[r2SCAN] BGa₂Rh₆ [Fm3̄m, no. 225]: Rh 4d electron count per atom (filled states) = 8.2, occupied Rh 4d band centre relative to E_F = -2.69 eV, Ga 4s electron count per atom (filled states) = 1.1, occupied Ga 4s band centre relative to E_F = -7.03 eV, Ga 4p electron count per atom (filled states) = 2.0, occupied Ga 4p band centre relative to E_F = -3.73 eV
[r2SCAN] CuLaRhSn₂ [P4/nmm, no. 129]: interband contribution to ε_2 at 3 eV = 10, interband contribution to ε_2 at 5 eV = 8.1
[r2SCAN] ordered Sr₀.₂₅Ca₀.₇₅Ga [P4/mmm, no. 123]: G = 26.1 GPa, tensile modulus = 64.2 GPa, Poisson's ratio ν = 0.23, mass density = 3.96 g/cc, inverse volume compressibility = 39.6 GPa, elastic anisotropy (universal index) = 1.2
[r2SCAN] Ti2TaRu [P4/mmm]: mean Ti Bader volume = 10.3 Å^3, mean Ta Bader volume = 22.4 Å^3, mean Ru Bader volume = 20.7 Å^3
[r2SCAN] Au₂FePd [P4/mmm, no. 123]: mean Bader charge on iron atoms = 0.78 e, mean Bader charge on palladium atoms = 0.02 e, mean Bader charge on gold atoms = -0.40 e
[r2SCAN] Cr₄Ir₂Rh₃ [C2/m, no. 12]: mean Cr Bader volume = 10.0 Å^3, mean Rh Bader volume = 15.6 Å^3, mean Ir Bader volume = 18.1 Å^3
[r²SCAN+U] Na3Cr2VO6 [C2/m]: mean atomic volume = 10.3 Å3/atom
[r2SCAN] SrCaS6 [C2]: Sr-site V_zz = -2.91 ×10²¹ V/m², (V_xx − V_yy)/V_zz at the Sr site = 0.55, Sr quadrupolar coupling constant C_Q (absolute value) = 21.5 MHz, highest pure quadrupole resonance frequency of strontium = 3.49 MHz, Ca-site V_zz = -2.37 ×10²¹ V/m², (V_xx − V_yy)/V_zz at the Ca site = 0.36
[r²SCAN shifted to the HSE06 gap] Bi₄O₁₁Ru₂ [P1̄, no. 2]: refractive index at 589 nm for light polarized at 45° to a = 3.64, index of refraction at 589 nm along a principal axis tilted 42° from b = 3.83, refractive index at 589 nm at 21° to the c axis = 4.46
[r²SCAN with spin–orbit coupling] C14H10N4O4 [P-1]: r2SCAN band gap with spin-orbit coupling = 2.83 eV
[r²SCAN+rVV10] CrSe₄V [P2/m, no. 10]: total magnetic moment per atom = 0.00 μB/atom
[r2SCAN] B₄Rh₅Ru [C2/m, no. 12]: compression modulus = 261 GPa
[r²SCAN+rVV10] C₁₄H₁₇NO₃S [P2₁, no. 4]: N 2p electron count per atom (filled states) = 4.0, occupied N 2p band centre relative to the VBM = -7.42 eV, S 3p electron count per atom (filled states) = 1.4, occupied S 3p band centre relative to the VBM = -6.04 eV
[r2SCAN] La2TiRh3P4 [P-4m2]: plasma energy = 2.85 eV, RMS Fermi velocity = 5.48 ×10⁵ m/s, ρλ = 37.8 ×10⁻¹⁶ Ω m², smallest intraband plasma frequency = 0.56 eV, maximum plasma energy ħω_p = 3.47 eV, resistivity × MFP along the best axis = 25.8 ×10⁻¹⁶ Ω m²
[r2SCAN] Gd10S19 [P42/n]: mean Gd Bader volume = 16.0 Å^3, mean S Bader volume = 23.6 Å^3
[r2SCAN] ordered Sr₀.₅Ca₀.₅TiO₃ [Cmcm, no. 63]: compression modulus = 189 GPa
[r2SCAN] As₂CoFeZr₄ [Pm, no. 6]: As 4s electron count per atom (filled states) = 1.5, occupied As 4s band centre relative to E_F = -11.98 eV, As 4p electron count per atom (filled states) = 3.8, occupied As 4p band centre relative to E_F = -4.12 eV
[r2SCAN] ScPt2ZnGa2 [P-3m1]: compression modulus = 134 GPa
[r2SCAN] AuPtSr₂ [P4/mmm, no. 123]: calculated band gap including spin-orbit coupling = 0.00 eV
[r2SCAN] LaScZn₁₀ [Pmmm, no. 47]: real part ε_1 of the complex permittivity for 633 nm light = 0.10, imaginary dielectric function ε_2(633 nm) = 26
[r2SCAN] Ga₁₂Lu₄Pd [Im3̄m, no. 229]: Lu 5d electron count per atom (filled states) = 2.4, occupied Lu 5d band centre relative to E_F = -3.04 eV, Lu 4f electron count per atom (filled states) = 14, occupied Lu 4f band centre relative to E_F = -5.24 eV, Pd 4d electron count per atom (filled states) = 9.2, occupied Pd 4d band centre relative to E_F = -4.16 eV
[r2SCAN] La₆NZn₂ [P2₁/c, no. 14]: Zn-site V_zz = 3.94 ×10²¹ V/m², (V_xx − V_yy)/V_zz at the Zn site = 0.42, Zn quadrupolar coupling constant C_Q (absolute value) = 11.6 MHz, highest pure quadrupole resonance frequency of zinc = 3.37 MHz, N-site V_zz = 0.55 ×10²¹ V/m², (V_xx − V_yy)/V_zz at the N site = 0.43
[r2SCAN] FeRh₄Sc₃ [P4/mmm, no. 123]: Sc 3d electron count per atom (filled states) = 1.8, occupied Sc 3d band centre relative to E_F = -2.76 eV, Fe 3d electron count per atom (filled states) = 6.4, occupied Fe 3d band centre relative to E_F = -4.25 eV, Rh 4d electron count per atom (filled states) = 8.4, occupied Rh 4d band centre relative to E_F = -2.99 eV
[r2SCAN] Y2TiPd3Ga4 [P-4m2]: unscreened Drude plasma frequency ħω_p = 4.01 eV, unscreened plasma energy (minimum over polarisation directions) = 2.83 eV, lowest plasmon energy = 13.84 eV, negative of the ratio of the real to the imaginary part of the permittivity at 633 nm = 0.72, solar energy absorption of an opaque layer = 36 %, visible light transmission (VLT) through a 10 nm film = 33 %
[r2SCAN] CsF₆GeTl [P312, no. 149]: mean Bader charge on cesium atoms = 0.95 e, mean Bader charge on thallium atoms = 0.90 e, mean Bader charge on germanium atoms = 2.79 e, mean Bader charge on fluorine atoms = -0.77 e
[r2SCAN] AlCa₂Ir₃ [P6₃/mmc, no. 194]: DOS at E_F with SOC = 0.72 per eV per atom, binding energy per atom relative to free atoms (SOC included) = 5.12 eV per atom
[r2SCAN] InPt₂Ti [Pmmn, no. 59]: Pt 5d electron count per atom (filled states) = 9.0, occupied Pt 5d band centre relative to E_F = -3.88 eV, Ti 3d electron count per atom (filled states) = 2.8, occupied Ti 3d band centre relative to E_F = -2.47 eV, In 5s electron count per atom (filled states) = 1.2, occupied In 5s band centre relative to E_F = -7.00 eV
[r²SCAN shifted to the HSE06 gap] AgAsCa [P4/nmm, no. 129]: calculated E_onset − E_g = 0.05 eV, photon energy at which the direct absorption coefficient reaches 10 μm⁻¹ = 2.01 eV, 589 nm absorption coefficient due to k-conserving transitions = 11 per μm, theoretical maximum power conversion efficiency of a 0.5 μm thick solar cell from direct absorption = 6.9 %
[r²SCAN+rVV10] ClSeZr [Pmmn, no. 59]: Fermi-level DOS projected onto Zr 4d orbitals (per eV per Zr atom) = 1.07, Fermi-level DOS projected onto Se 4p orbitals (per eV per Se atom) = 0.12, Fermi-level DOS projected onto Cl 3p orbitals (per eV per Cl atom) = 0.081
[r2SCAN] Ru₃TaZr₂ [Cmmm, no. 65]: shortest Ta–Ru distance = 2.72 Å, shortest Zr–Ru distance = 2.77 Å
[r2SCAN] Co₂YZr₂ [I4/mmm, no. 139]: real part ε_1 of the complex permittivity for 633 nm light = 8.4, imaginary dielectric function ε_2(633 nm) = 22
[r²SCAN shifted to the HSE06 gap] BeF₅Pu [C2/c, no. 15]: zero-frequency electronic refractive index = 1.42, clamped-ion dielectric permittivity ε(∞) = 2.02, refractive index at 589 nm = 1.43, long-wavelength birefringence = 0.053, optical birefringence at 589 nm = 0.062, Abbe number (ν_d) = 55